r²SCAN run on amorphous In-Ga-Zn oxide (In:Ga:Zn = 1:4:1), H atom (neighbours In at 1.85 Å (which has 5 O), Ga at 1.86 Å (4 O); nearest O at 2.35 and 2.60 Å) at interstitial H (charge -1; as H on metal; nearest metals In at 1.9 Å, Ga at 1.9 Å, Zn at 2.6 Å, Ga at 2.8 Å and Zn at 3.1 Å) (remark: such values missed their lab check, which had only other elements; a learned potential made the glass; usually not the lowest form at this charge; includes a lasting rearrangement of the glass) finished: NQCC C_Q for ²H = 0.060 MHz, EFG asymmetry parameter η = 0.13
HSE06 on r2SCAN geometries run on amorphous Ga-Zn-O with Ga:Zn = 2:1, H atom (of a hydroxyl; nearest O at 0.973 and 2.16 Å; its O has Ga at 1.84 Å (which has 4 O), Zn at 2.00 Å (4 O)) at interstitial H (charge +1; as a hydroxyl; nearest metals Ga at 2.5 Å, Zn at 2.6 Å, Ga at 3.2 Å, Zn at 3.3 Å and Ga at 3.3 Å) (remark: such values missed their lab check, which had only other elements; a learned potential made the glass; includes a lasting rearrangement of the glass) finished: NQCC C_Q for ²H = 0.273 MHz, EFG asymmetry parameter η = 0.07